Simulation summary

Formula	Space group	Theory	Remark	Energy of mixing from TiO2 and SnO2 in the P6222 structure [meV/atom]
O6SnTi2	C222	HSE06	doubtful: it includes the strain energy of another functional's geometry	-15.63